DFT results

According to r²SCAN, the (102) surface of MgPtIn [Pnma] has a work function of 3.92 eV. At the GGA-PBEsol level, a (10-17)-oriented surface of scandium magnesium oxide (Sc2MgO) [R-3m, no. 166] shows a work function of 3.22 eV. According to r²SCAN, the intermetallic Fe4Zn5(310) surface [I4/mmm, no. 139] has a work function of 3.98 eV. At the r²SCAN level, the (201) surface of Y4Te3S2 [C2/m] shows a work function of 3.33 eV.